- C:H glass (44 at.% H, mass density 1.587 g cm⁻³): r2SCAN+rVV10 (remark: a learned potential made the glass) Cahill-Pohl minimum thermal conductivity at 300 K 1.6 W/(m K), Cahill-Pohl minimum thermal conductivity at high temperature 2.2 W/(m K), longitudinal speed of sound 7.36 km/s, transverse speed of sound 3.88 km/s
- Hf₀.₅Sc₀.₅Ox glass: r2SCAN+rVV10 (remark: a learned potential made the glass) Cahill-Pohl minimum thermal conductivity at 300 K 1.0 W/(m K), Cahill-Pohl minimum thermal conductivity at high temperature 1.2 W/(m K), longitudinal speed of sound 5.44 km/s, transverse speed of sound 2.77 km/s
- amorphous C63Si32H5 at 2.841 g/cm³: r2SCAN+rVV10 (remark: a learned potential made the glass) Cahill-Pohl minimum thermal conductivity at 300 K 1.7 W/(m K), Cahill-Pohl minimum thermal conductivity at high temperature 3.0 W/(m K), longitudinal speed of sound 11.0 km/s, transverse speed of sound 6.68 km/s
- Zr₀.₅₈Pb₀.₃₇Ba₀.₀₅Ox glass: r2SCAN+rVV10 (remark: a learned potential made the glass) Cahill-Pohl minimum thermal conductivity at 300 K 0.62 W/(m K), Cahill-Pohl minimum thermal conductivity at high temperature 0.66 W/(m K), longitudinal speed of sound 3.73 km/s, transverse speed of sound 1.92 km/s
- Al₀.₇₄Hf₀.₁₆Lu₀.₁Ox glass: r2SCAN+rVV10 (remark: a learned potential made the glass) Cahill-Pohl minimum thermal conductivity at 300 K 1.2 W/(m K), Cahill-Pohl minimum thermal conductivity at high temperature 1.4 W/(m K), longitudinal speed of sound 6.11 km/s, transverse speed of sound 3.26 km/s
- Si₀.₆₉P₀.₁₆B₀.₁₅Ox glass: r2SCAN+rVV10 (remark: a learned potential made the glass; the cells have voids) Cahill-Pohl minimum thermal conductivity at 300 K 0.98 W/(m K), Cahill-Pohl minimum thermal conductivity at high temperature 1.1 W/(m K), longitudinal speed of sound 5.44 km/s, transverse speed of sound 3.23 km/s
- Si-Ca-O-N glass (cation ratio Si:Ca = 64:36, N/(N+O) = 0.29): r2SCAN+rVV10 (remark: a learned potential made the glass) Cahill-Pohl minimum thermal conductivity at 300 K 1.1 W/(m K), Cahill-Pohl minimum thermal conductivity at high temperature 1.3 W/(m K), longitudinal speed of sound 6.48 km/s, transverse speed of sound 3.56 km/s
- Ti₀.₅Nb₀.₃₂La₀.₁₈Ox glass: r2SCAN+rVV10 (remark: a learned potential made the glass) Cahill-Pohl minimum thermal conductivity at 300 K 0.96 W/(m K), Cahill-Pohl minimum thermal conductivity at high temperature 1.1 W/(m K), longitudinal speed of sound 5.31 km/s, transverse speed of sound 2.72 km/s
- Si–Te–Se glass (25 at.% Si, 40 at.% Te and 35 at.% Se): r2SCAN+rVV10 (remark: a learned potential made the glass; its conductivities tend to be high) Cahill-Pohl minimum thermal conductivity at 300 K 0.22 W/(m K), Cahill-Pohl minimum thermal conductivity at high temperature 0.23 W/(m K), longitudinal speed of sound 2.06 km/s, transverse speed of sound 1.12 km/s
- Ge–As–Te glass (8 at.% Ge, 39 at.% As and 53 at.% Te): r2SCAN+rVV10 (remark: a learned potential made the glass; its conductivities tend to be high) Cahill-Pohl minimum thermal conductivity at 300 K 0.25 W/(m K), Cahill-Pohl minimum thermal conductivity at high temperature 0.25 W/(m K), longitudinal speed of sound 2.22 km/s, transverse speed of sound 1.19 km/s
- Y₂O₃-Al₂O₃-SiO₂ glass (24 mol% Y₂O₃ and 21 mol% Al₂O₃, balance SiO₂): r2SCAN+rVV10 (remark: a learned potential made the glass) Cahill-Pohl minimum thermal conductivity at 300 K 1.1 W/(m K), Cahill-Pohl minimum thermal conductivity at high temperature 1.2 W/(m K), longitudinal speed of sound 5.99 km/s, transverse speed of sound 3.23 km/s
- amorphous Sb25Ge21Se54: r2SCAN+rVV10 (remark: a learned potential made the glass; its conductivities tend to be high) Cahill-Pohl minimum thermal conductivity at 300 K 0.29 W/(m K), Cahill-Pohl minimum thermal conductivity at high temperature 0.30 W/(m K), longitudinal speed of sound 2.42 km/s, transverse speed of sound 1.32 km/s
- ZrTaSiOx glass (Zr:Ta:Si = 85:9:6): r2SCAN+rVV10 (remark: a learned potential made the glass) Cahill-Pohl minimum thermal conductivity at 300 K 1.1 W/(m K), Cahill-Pohl minimum thermal conductivity at high temperature 1.2 W/(m K), longitudinal speed of sound 5.83 km/s, transverse speed of sound 3.06 km/s
- amorphous Al61Mg17B14Ti8 oxide: r2SCAN+rVV10 (remark: a learned potential made the glass) Cahill-Pohl minimum thermal conductivity at 300 K 1.4 W/(m K), Cahill-Pohl minimum thermal conductivity at high temperature 1.8 W/(m K), longitudinal speed of sound 7.41 km/s, transverse speed of sound 4.03 km/s
- amorphous As13Te56S31: r2SCAN+rVV10 (remark: a learned potential made the glass; its conductivities tend to be high) Cahill-Pohl minimum thermal conductivity at 300 K 0.25 W/(m K), Cahill-Pohl minimum thermal conductivity at high temperature 0.25 W/(m K), longitudinal speed of sound 2.20 km/s, transverse speed of sound 1.16 km/s
- Y-Al-Zr-Hf-O-N glass (cation ratio Y:Al:Zr:Hf = 70:11:10:9, N/(N+O) = 0.12): r2SCAN+rVV10 (remark: a learned potential made the glass) Cahill-Pohl minimum thermal conductivity at 300 K 0.94 W/(m K), Cahill-Pohl minimum thermal conductivity at high temperature 1.1 W/(m K), longitudinal speed of sound 5.42 km/s, transverse speed of sound 2.85 km/s
- amorphous Hf74Si26 oxide: r2SCAN+rVV10 (remark: a learned potential made the glass) Cahill-Pohl minimum thermal conductivity at 300 K 0.90 W/(m K), Cahill-Pohl minimum thermal conductivity at high temperature 1.0 W/(m K), longitudinal speed of sound 4.74 km/s, transverse speed of sound 2.54 km/s
- amorphous B63H30N7 at 1.746 g/cm³: r2SCAN+rVV10 (remark: a learned potential made the glass) Cahill-Pohl minimum thermal conductivity at 300 K 1.8 W/(m K), Cahill-Pohl minimum thermal conductivity at high temperature 2.9 W/(m K), longitudinal speed of sound 9.35 km/s, transverse speed of sound 5.55 km/s
- amorphous In60Zn40 oxide: r2SCAN+rVV10 (remark: a learned potential made the glass) Cahill-Pohl minimum thermal conductivity at 300 K 0.90 W/(m K), Cahill-Pohl minimum thermal conductivity at high temperature 1.0 W/(m K), longitudinal speed of sound 5.04 km/s, transverse speed of sound 2.46 km/s
- Si-O-N glass (N/(N+O) = 0.78): r2SCAN+rVV10 (remark: a learned potential made the glass) Cahill-Pohl minimum thermal conductivity at 300 K 1.5 W/(m K), Cahill-Pohl minimum thermal conductivity at high temperature 2.2 W/(m K), longitudinal speed of sound 9.28 km/s, transverse speed of sound 5.38 km/s
- Sn–Ge–Te glass (15 at.% Sn, 14 at.% Ge and 71 at.% Te): r2SCAN+rVV10 (remark: a learned potential made the glass; its conductivities tend to be high) Cahill-Pohl minimum thermal conductivity at 300 K 0.24 W/(m K), Cahill-Pohl minimum thermal conductivity at high temperature 0.24 W/(m K), longitudinal speed of sound 2.27 km/s, transverse speed of sound 1.19 km/s
- Si-Al-O-N glass (cation ratio Si:Al = 75:25, N/(N+O) = 0.47): r2SCAN+rVV10 (remark: a learned potential made the glass) Cahill-Pohl minimum thermal conductivity at 300 K 1.4 W/(m K), Cahill-Pohl minimum thermal conductivity at high temperature 2.0 W/(m K), longitudinal speed of sound 8.57 km/s, transverse speed of sound 4.87 km/s
- Si-Al-O-N glass (cation ratio Si:Al = 63:37, N/(N+O) = 0.24): r2SCAN+rVV10 (remark: a learned potential made the glass) Cahill-Pohl minimum thermal conductivity at 300 K 1.3 W/(m K), Cahill-Pohl minimum thermal conductivity at high temperature 1.7 W/(m K), longitudinal speed of sound 7.58 km/s, transverse speed of sound 4.38 km/s
- Ta₀.₅₈Y₀.₃₄Zr₀.₀₈Ox glass: r2SCAN+rVV10 (remark: a learned potential made the glass) Cahill-Pohl minimum thermal conductivity at 300 K 0.86 W/(m K), Cahill-Pohl minimum thermal conductivity at high temperature 0.95 W/(m K), longitudinal speed of sound 4.62 km/s, transverse speed of sound 2.44 km/s